1. GaN (000-1) face covered with adsorbed hydrogen, reaction H* + H* → H2(g) (recombinative desorption) at two neighbouring top atoms (N-H and N-H), H on three top atoms in four, 1.05 nm² cell: RPBE//r2SCAN+rVV10 (remark: not checked against measurements) reaction energy to the separated products 4.53 eV